r²SCAN+D3(BJ) predicts that Zr<sub>3</sub>S<sub>2</sub>Se<sub>2</sub>Te<sub>2</sub> in P3m1 has a density of 5.267 g/cm³, an avg. NN distance r<sub>NN</sub> of 2.679 Å, an a-axis lattice constant of 3.804 Å and an avg. 1NN shell distance (Zr site) of 2.681 Å.

SevenNet-0+D3(BJ) (machine-learned potential) gives ordered W<sub>0.25</sub>Mo<sub>0.75</sub>STe in P-6m2 an E<sub>form</sub> of -0.6 eV atom⁻¹.

HISS predicts that the cesium potassium rhenium bromide CsKReBr<sub>6</sub> in F-43m (remark: not the ground state) has a theoretical E<sub>gap</sub> of 3.4 eV.

GGA-PBEsol predicts that IrF<sub>4</sub> (iridium(IV) fluoride) in Fdd2 (-0.5% equibiaxial strain in (100)) has a theoretical E<sub>gap</sub> of 0.0 eV.

GGA-PBEsol predicts that the yttrium iron carbide Y<sub>2</sub>FeC<sub>2</sub> in C2/m has a shortest C–neighbor distance in the first coordination shell of 1.847 Å and a longest C–X distance (X = first-shell neighbor) of 1.879 Å.

HSE06 hybrid DFT predicts that ZnNi<sub>5</sub> intermetallic in Cmmm (-1.5% strain applied along the [100] axis) (remark: doubtful: the cells may be in different spin or electronic states, so their differences needn't come from the stated change) has a total magnetic moment per atom of 0.6 μB/atom.

HSE06 hybrid DFT gives BaGe<sub>2</sub>As<sub>2</sub> in P4<sub>2</sub>mc (shear strain of +3% between the [001] and [100] directions) a theoretical direct gap E<sub>g</sub>,dir of 0.965 eV, an energy relative to the unstrained structure of 2.418 meV/atom and a shear stress of 0.965 GPa.

MACE-MPA-0 (machine-learned potential) gives BaRu2Ga5 in Immm a cell volume per atom of 21 Å³/atom.

GGA-PBEsol gives A15 Mo<sub>3</sub>Ir an E<sub>form</sub> of -0.1 eV atom⁻¹.

r2SCAN meta-GGA predicts that the magnesium lanthanum tantalum oxide Mg<sub>2</sub>LaTaO<sub>6</sub> in R-3 (at p = 5 GPa) has a cell volume per atom of 12 Å³/atom.

r2SCAN meta-GGA predicts that HfZr<sub>2</sub>SiC<sub>4</sub> in P3m1 (at p = 2.5 GPa) has a theoretical direct gap E<sub>g</sub>,dir of 1.170 eV.

PET-OMat-S (machine-learned potential) predicts that BaPb3 in R-3m (-1.6% biaxial strain in the (0001) plane) has an energy relative to the unstrained structure of 3.426 meV/atom and an average in-plane stress (tensile positive) of -1.048 GPa.

BEEF-vdW gives ordered Cu<sub>2</sub>ZnSi<sub>0.5</sub>Ge<sub>0.5</sub>S<sub>4</sub> in C2 (+1% strain applied along the [010] axis) a directionally averaged hole effective mass (harmonic mean) of 0.750 m₀.

r2SCAN meta-GGA predicts that ordered Hf<sub>0.5</sub>Ti<sub>0.5</sub>In<sub>2</sub>Al<sub>3</sub> in I-42m has a cell volume per atom of 20 Å³/atom.

PET-MAD-S 1.6 (machine-learned potential) predicts that TaSiC2 in P-4m2 (remark: without LO-TO splitting) has an ω<sub>max</sub>(Γ) of 763 cm^-1.

PET-OMat-S (machine-learned potential) gives V<sub>5</sub>W<sub>4</sub> intermetallic in P-3m1 an E<sub>form</sub> of -0.1 eV atom⁻¹.